| Compound | Symmetry | measured | Functional | Remark | Heat of formation [eV atom⁻¹] |
|---|---|---|---|---|---|
| W₃TiS₆Te₂ | Imm2, orthorhombic | - | rev-vdW-DF2 | doubtful: it includes the strain energy of another functional's geometry | -0.83 |
| scheelite-type BaWO4 | I41/a | formation enthalpy -407.7 kcal/mol, or -2.947 eV/atom (298 K) | WC | doubtful: it includes the strain energy of another functional's geometry | -2.78 |
| Ba₂IrPtSe₆ | Fm3̄m, cubic | - | BLYP | - | -0.74 |
| Y₃TaCo₈ | R3m, rhombohedral | - | PBEsol | - | -0.16 |
| KInCl3 | R3 | - | HSE06 | - | -1.53 |
| KScIn2Br6 | R3 | - | AM05 | doubtful: it includes the strain energy of another functional's geometry | -1.31 |
| Hg8S6TeSe | Pm | - | LAK | doubtful: it includes the strain energy of another functional's geometry | -0.03 |
| CdHgSn2S4 | I-42m | - | r²SCAN | - | -0.26 |
| Pb₆S₅Se | C2/m, monoclinic | - | mBEEF | doubtful: it includes the strain energy of another functional's geometry | -0.55 |
| TaMoRuRh₅ | Pmm2, orthorhombic | - | r²SCAN | - | -0.39 |
| Zr₃NbAl₂C₂ | P3m1, trigonal | - | HSE06 | - | -0.76 |
| Sn5Se7 | C2/m | - | PBEsol | - | -0.38 |
| NaRuFeP₂ | C2, monoclinic | - | r²SCAN | - | -0.53 |
| WSeTe | P63mc | - | PET-OMat-S (machine-learned potential) | doubtful: it includes the strain energy of another functional's geometry | -0.27 |
| PbZnSeTe | P2/m, monoclinic | - | PET-OMat-S (machine-learned potential) | - | -0.34 |
| ZrMo7 | P4/mmm | - | PET-MAD-S 1.6 (machine-learned potential) | - | -0.01 |
| NbCoSi | Imma, orthorhombic | - | MACE-MPA-0 (machine-learned potential) | - | -0.60 |
| SrTiO3 | Amm2 | SrTiO3 (Pm-3m): formation enthalpy -3.4666 eV/atom (298 K) | SevenNet-l3i5+D3(BJ) (machine-learned potential) | - | -3.24 |
| CdSnO₃ | R3̄c, rhombohedral | - | SevenNet-0+D3(BJ) (machine-learned potential) | - | -1.53 |
| Ta2WGe2 | P4/mbm | - | HSE06 | - | -0.16 |
| Zr4MnPd3 | P4/mmm | - | r²SCAN | - | -0.46 |
| Ga4SnSb2Te | Cm | - | r2SCAN+SOC | doubtful: it includes the strain energy of another functional's geometry | -0.18 |
| YCuSTe | P2₁/c, monoclinic | - | WC | doubtful: it includes the strain energy of another functional's geometry | -1.25 |
| Cd₂PbSiAs₄ | I4̄2m, tetragonal | - | PET-OMat-S (machine-learned potential) | - | -0.03 |
| Ni₄Ge | P1̄, triclinic | - | PBEsol | - | -0.21 |
| Mg₄CoCu₃ | P4/mmm, tetragonal | - | r²SCAN | - | 0.01 |
| Y2MnPt4As3 | P-4m2 | - | PBEsol | - | -0.76 |
| ordered Sn₁.₅Si₂.₅Pb₃ | R3m, rhombohedral | - | revTPSS | doubtful: it includes the strain energy of another functional's geometry | 0.43 |
| NaSeO₂F | P2₁/m, monoclinic | - | r2SCAN+D3(BJ) | doubtful: it includes the strain energy of another functional's geometry | -1.58 |
| ScAl₂BN₄ | R3m, rhombohedral | - | PBEsol | - | -1.15 |
| Mg₃Cu₃As₄ | P4̄3m, cubic | - | r2SCAN+D3(BJ) | doubtful: it includes the strain energy of another functional's geometry | -0.21 |
| LiCuIn₂Se₂S₂ | C2, monoclinic | - | HSE06 | - | -0.82 |